Calculated properties

* PbB2O3F2 (Iba2, #45): r²SCAN+rVV10 frequency of the most intense infrared-active mode 937 cm^-1, IR intensity of the strongest mode 1582 km/mol per formula unit, summed intensity of all IR-active modes per unit volume 80.23 km/mol per Å³, relative contribution of the strongest band to the total infrared intensity 23 %, maximum zone-center phonon frequency without the nonanalytic correction 1142 cm^-1
* sulvanite-type Cu3TaSe4 (P-43m): hybrid DFT (HSE06) magnetic moment 0.00 μB/atom
* CsCu2F7 (Cmmm, #65): DFT (r2SCAN) theoretical direct gap Eg^dir 1.55 eV
* tetragonal cesium azide: DD-RSH-CAM with spin-orbit coupling theoretical electronic band gap 7.53 eV